When the (100) surface plane of yttrium orthotantalate (I-4m2, No. 119) (6.0 Å film) is calculated with PBE, the mean nearest-neighbor separation is 1.983 Å, the z_max − z_min of the slab's atomic positions is 5.338 Å and the shortest interatomic distance is 1.848 Å. We ran PBEsol on a film, in (111) orientation, of Ga6MnLa2 (about 10 Å thick (on the ordered crystal's own axes), with Al for the outermost Ga) and found that its mean nearest-neighbor separation is 2.616 Å, its thickness excluding van der Waals radii is 7.933 Å and its distance from a substituted site to the nearest host atom in the film is 2.504 Å. We ran r2SCAN on the (100) surface plane of β-gallia (C2/m, No. 12) (11.9 Å film) and found that its mean nearest-neighbor separation is 1.868 Å, its z_max − z_min of the slab's atomic positions is 10.04 Å and its shortest interatomic distance is 1.832 Å. We ran r²SCAN+D3(BJ) on a free-standing 2D crystal of PtTiSe2Te2 (Pm, No. 6) (1 layer) and found that its mean nearest-neighbor separation is 2.568 Å, its thickness excluding van der Waals radii is 3.487 Å, its cell length a is 3.719 Å and its lattice constant b is 6.217 Å. When the (10-10) surface plane of epsilon-tantalum(III) nitride (P-62m, No. 189) (12.1 Å film) is calculated with PBE, the mean nearest-neighbor separation is 2.090 Å, the z_max − z_min of the slab's atomic positions is 10.20 Å and the shortest interatomic distance is 2.048 Å. When the (10-10) surface of α-NiS (P63/mmc) (12.0 Å film) is calculated with PBE, the mean nearest-neighbor separation is 2.341 Å, the z_max − z_min of the slab's atomic positions is 10.82 Å and the shortest interatomic distance is 2.326 Å. We ran r²SCAN+D3(BJ) on a free-standing 2D crystal of MoW2S5Se (Cm, No. 8) (1 layer) and found that its mean nearest-neighbor separation is 2.414 Å, its thickness excluding van der Waals radii is 3.292 Å, its cell length a is 3.195 Å and its lattice constant b is 16.58 Å. We ran PBEsol on the (010) surface plane of InNi2YLu (Amm2, No. 38) (5.7 Å film) and found that its mean nearest-neighbor separation is 2.573 Å, its z_max − z_min of the slab's atomic positions is 3.990 Å and its shortest interatomic distance is 2.423 Å.